PET-MAD-S 1.6 (machine-learned potential) gives a neutral In vacancy (site 2 of 3) in Ca2RhIn8 (space group P4/mmm) (33-atom cell, from the pure elements) an energy of formation of 1.01 eV. PET-OMAD-S (machine-learned potential) predicts that a neutral rhodium vacancy (V$_{Rh}$) in tetragonal BaPdRhGe$_{2}$ (space group I-4m2, #119) (25-atom cell, from the pure elements) (remark: doubtful: it relaxed to a cell whose proportions differ from the given one's by over 8%) has an energy of formation of 1.39 eV. r2SCAN+rVV10 predicts that a neutral silicon vacancy (V$_{Si}$) (site 3 of 5) in monoclinic Ge$_{5}$Si$_{7}$ (space group P2, #3) (48-atom cell, Ge-rich) (remark: doubtful: it includes the strain energy of another functional's geometry) has an energy of formation of 3.42 eV. HSE06 hybrid DFT gives neutral antisite arsenic on the sulfur sublattice (As$_{S}$) (site 1 of 2) in monoclinic Sc$_{8}$As$_{4}$S$_{3}$ (space group C2/m, #12) (30-atom cell, from the pure elements) (remark: doubtful: it includes the strain energy of another functional's geometry) an energy of formation of 0.88 eV. r2SCAN meta-GGA predicts that the neutral oxygen self-interstitial (O$_{i}$) in orthorhombic Ta$_{2}$O$_{5}$ (space group Cmmm, #65) (28-atom cell, Ta-rich) (remark: doubtful: it includes the strain energy of another functional's geometry) has an energy of formation of 5.00 eV. HSE06 hybrid DFT gives a neutral tantalum vacancy (V$_{Ta}$) (14-fold site) in tetragonal Ta$_{8}$Pt (space group I4/mmm, #139) (27-atom cell, Ta-rich) (remark: doubtful: it includes the strain energy of another functional's geometry) an energy of formation of 3.22 eV. SevenNet-0 (machine-learned potential) predicts that a neutral boron interstitial defect (B$_{i}$) in rhombohedral Nb$_{2}$Mo$_{3}$ (space group R-3m, #166) (35-atom cell, Nb-rich) has an energy of formation of 0.16 eV. r2SCAN meta-GGA predicts that neutral antisite rhodium on the copper sublattice (Rh$_{Cu}$) (site 3 of 3) in orthorhombic RhCu$_{5}$ (space group Cmmm, #65) (36-atom cell, Cu-rich) has an energy of formation of 0.21 eV. DFT (PBEsol) predicts that neutral antisite tantalum on the germanium sublattice (Ta$_{Ge}$) (site 1 of 2) in tetragonal ScGe$_{2}$TaO$_{8}$ (space group I-4, #82) (24-atom cell, from the pure elements) has an energy of formation of -2.08 eV. N12 gives neutral antisite silver on the magnesium sublattice (Ag$_{Mg}$) in tetragonal MgAg$_{5}$Zn (space group P4/mmm, #123) (28-atom cell, from the pure elements) an energy of formation of 0.44 eV. DFT (PBEsol) gives neutral antisite silver on the aluminum sublattice (Ag$_{Al}$) (site 1 of 2) in tetragonal TiAgAl$_{2}$ (space group I-4m2, #119) (36-atom cell, from the pure elements) an energy of formation of 0.95 eV. HSE06 hybrid DFT gives a neutral hydrogen interstitial defect (H$_{i}$) in tetragonal ordered Sr$_{0.8}$Ca$_{0.2}$S (space group I4/mmm, #139) (30-atom cell, from the pure elements) an energy of formation of 2.12 eV. HSE06 hybrid DFT predicts that a neutral oxygen vacancy (V$_{O}$) in cubic Ba$_{2}$CrNbO$_{6}$ (space group Fm-3m, #225) (40-atom cell, from the pure elements) (remark: not the ground state; doubtful: it includes the strain energy of another functional's geometry) has an energy of formation of 5.55 eV. DFT (PBEsol) gives a neutral zirconium vacancy (V$_{Zr}$) in hexagonal ZrNb$_{5}$N$_{6}$ (space group P-6m2, #187) (48-atom cell, from the pure elements) an energy of formation of 2.39 eV. BEEF-vdW gives a neutral tantalum vacancy (V$_{Ta}$) in orthorhombic TaW$_{2}$Mo (space group Imm2, #44) (36-atom cell, from the pure elements) (remark: doubtful: it includes the strain energy of another functional's geometry) an energy of formation of 4.56 eV. MACE-MPA-0 (machine-learned potential) gives a neutral Se vacancy (next to 3 Cr and 1 Zn) in Zn2Cr3GaSe8 (space group R-3m) (28-atom cell, from the pure elements) (remark: not the ground state) an energy of formation of 2.42 eV. MACE-MPA-0 (machine-learned potential) predicts that the neutral cobalt self-interstitial (Co$_{i}$) in trigonal Co$_{2}$Al$_{2}$Ge (space group P-3m1, #164) (30-atom cell, from the pure elements) has an energy of formation of -0.78 eV. r2SCAN meta-GGA predicts that neutral antisite germanium on the cobalt sublattice (Ge$_{Co}$) in tetragonal CaCoCuGe$_{2}$ (space group I-4m2, #119) (25-atom cell, from the pure elements) (remark: doubtful: it includes the strain energy of another functional's geometry) has an energy of formation of 0.64 eV. DFT (PBEsol) predicts that a neutral scandium vacancy (V$_{Sc}$) in rhombohedral ScHfN$_{2}$ (space group R-3m, #166) (28-atom cell, from the pure elements) has an energy of formation of 4.25 eV. WC predicts that a neutral Ag-on-Mg antisite in Ba3MgAg2 (space group P4/mmm) (24-atom cell, from the pure elements) (remark: doubtful: it includes the strain energy of another functional's geometry) has an energy of formation of 0.17 eV. WC gives neutral antisite germanium on the tin sublattice (Ge$_{Sn}$) (next to 1 Ge, 2 Si and 1 Sn) in triclinic Sn$_{5}$SiGe$_{6}$ (space group P1, #1) (24-atom cell, from the pure elements) (remark: doubtful: it includes the strain energy of another functional's geometry) an energy of formation of -0.08 eV. DFT (PBEsol) gives a neutral oxygen interstitial defect (O$_{i}$) in monoclinic ordered InP$_{0.625}$Sb$_{0.375}$ (space group Pm, #6) (32-atom cell, from the pure elements) an energy of formation of -1.83 eV. DFT (PBEsol) gives a neutral W-on-Al antisite (site 2 of 5) in WMoAl10 (space group P312) (36-atom cell, from the pure elements) an energy of formation of 0.95 eV. r2SCAN+D3(BJ) predicts that a neutral lithium interstitial defect (Li$_{i}$) in tetragonal GaAl$_{6}$As$_{7}$ (space group I-4m2, #119) (28-atom cell, from the pure elements) (remark: doubtful: it includes the strain energy of another functional's geometry) has an energy of formation of 0.46 eV. DFT (PBEsol) predicts that a neutral oxygen vacancy (V$_{O}$) (3-fold site) in monoclinic Sr$_{2}$FeAs$_{2}$O$_{6}$ (space group C2/m, #12) (33-atom cell, from the pure elements) has an energy of formation of 3.39 eV. SevenNet-0 (machine-learned potential) predicts that a neutral manganese vacancy (V$_{Mn}$) in tetragonal YMnPt$_{6}$ (space group P4/mmm, #123) (32-atom cell, from the pure elements) has an energy of formation of 1.92 eV. HSE06 hybrid DFT gives a neutral oxygen interstitial defect (O$_{i}$) in trigonal RbNaTeBr$_{6}$ (space group P312, #149) (27-atom cell, from the pure elements) (remark: doubtful: it includes the strain energy of another functional's geometry) an energy of formation of 0.33 eV. r2SCAN+D3(BJ)-ATM predicts that neutral antisite aluminum on the vanadium sublattice (Al$_{V}$) in hexagonal V$_{2}$AlN (space group P6$_{3}$/mmc, #194) (32-atom cell, from the pure elements) has an energy of formation of 1.24 eV. r2SCAN meta-GGA gives a neutral Sb vacancy in Ti6VSb2 (space group P-62m) (27-atom cell, from the pure elements) an energy of formation of 3.62 eV. HSE06 hybrid DFT gives the neutral manganese self-interstitial (Mn$_{i}$) in hexagonal Mn (space group P6$_{3}$/mmc, #194) (36-atom cell, from the pure elements) (remark: doubtful: it includes the strain energy of another functional's geometry) an energy of formation of 2.81 eV. PET-OMat-S (machine-learned potential) gives a neutral hafnium vacancy (V$_{Hf}$) in cubic ordered Hf$_{0.5}$Zr$_{0.5}$Ni$_{2}$ (space group F-43m, #216) (24-atom cell, from the pure elements) an energy of formation of 0.66 eV. SevenNet-l3i5 (machine-learned potential) predicts that a neutral O interstitial in HfS2 (space group Fd-3m) (24-atom cell, S-rich) has an energy of formation of -0.67 eV.